Calculated properties

An O vacancy (charge +1; the missing O was bonded to 2 Ga and 1 Zn; nearest metals Ga at 1.8 Å, Ga at 1.8 Å, Zn at 2.2 Å, Ga at 3.2 Å and In at 3.4 Å) in reduced-density amorphous InGaZnO4 (ρ = 5.24 g cm⁻³) was studied in r2SCAN (remark: not checked against measurements; a learned potential made the glass; this form is never the stable one in HSE06), where its second-moment width √M_2 of the full In, Ga and H ESR hyperfine envelope equals 43.7 mT, its second-moment width √M_2 of the full In, Ga and H ESR hyperfine envelope omitting the nucleus with the largest share of M_2 equals 27.4 mT and its spin-density participation ratio normalised to a cell of about 170 atoms equals 0.059.